Computed values

At the HSE level, an As dangling bond (backed by one Al, one Ga and one In) with added Cl near the interface of Al2O3 on As-terminated In0.5Ga0.5As(001) (0.8 Å into the In0.5Ga0.5As from interface 2, the lower As-terminated (001) face of In0.5Ga0.5As against Al2O3) (remark: one site in one model; the passivant doesn't stay bonded at the defect; the defect moves or rebonds away from this site; this method missed its lab check) shows an isotropic As-75 hyperfine coupling constant of the atom with the largest spin density, charge state -1 of 49.8 MHz.